Computed values

At the r²SCAN level, Sr2Zn3InAl4 (space group P-4m2) shows a lattice constant a of 4.382 Å and a lattice constant c of 11.25 Å.
At the r²SCAN level, the Ir_{Sc} defect in trigonal Sc₂C (discandium carbide) (space group P3̄m1) (substitution level 1/18) shows a lattice constant a of 3.304 Å, a lattice constant c of 5.599 Å, a mean distance from the doped site to its 3 nearest neighbours of 2.151 Å and a change in volume per atom of -2.203 %.
According to r²SCAN, the P_{Ti} defect in titanium dioxide-II (substitution level 1/16) has a lattice constant a of 4.516 Å, a lattice constant b of 5.471 Å, a lattice constant c of 4.871 Å, a mean distance from the doped site to its 6 nearest neighbours of 1.746 Å and a change in volume per atom of -1.889 %.
According to r²SCAN, Li substituting for Zr in ZrSiO4 (space group I41/amd) (1 in 6) has a lattice constant a of 6.619 Å, a lattice constant c of 6.027 Å, a mean distance from the doped site to its 8 nearest neighbours of 2.286 Å and a change in volume per atom of 0.376 %.